Computed values

When gaseous SiH3F (name: fluorosilane) is calculated with B2GP-PLYP-D3(BJ)//ωB97X-D3(BJ), the vertical IE is 12.70 eV.
We ran rev-vdW-DF2 on the reaction Al(CH3CH(CH2)CH3)2(CH3)* → Al(CH3CH(CH2)CH3)(CH3)* + CH3CH(CH2)CH3* on Al-terminated Al3Ta(110) (remark: the saddle has no imaginary mode on a rigid slab; the path may not begin at the reactant's pose) and found that its r(Al···C) of the scissile bond in the transition structure is 2.26 Å, its Bader charge on the adsorbate in the transition state (net) is -0.63 e and its ZPVE correction to the forward barrier height is 0.00 eV.
We ran scalar-relativistic r2SCAN on an isolated Os⁰–Bi⁰ atom pair (most stable electronic state found within the spin-unrestricted approach) and found that its ⟨S**2⟩ at r = 1 Å is 0.76, its ⟨S**2⟩ at r = 1.1 Å is 0.76, its ⟨S**2⟩ at r = 1.2 Å is 0.76, its ⟨S**2⟩ at r = 1.3 Å is 0.76, its ⟨S**2⟩ at r = 1.4 Å is 0.76 and its ⟨S**2⟩ at r = 1.5 Å is 0.76.
When an isolated P⁰–Os⁰ atom pair (most stable electronic state found within the spin-unrestricted approach) is calculated with scalar-relativistic r2SCAN, the ⟨S**2⟩ at r = 2 Å is 0.85.